{"formula": "ordered InP0.5Sb0.5", "sg": "P-4m2", "xc": "DFT-PBEsol", "energy of formation [eV/atom]": 0.11}
{"formula": "sodium scandium hydride Na2ScH5", "sg": "P4/mmm", "xc": "AM05", "energy of formation [eV/atom]": -0.07}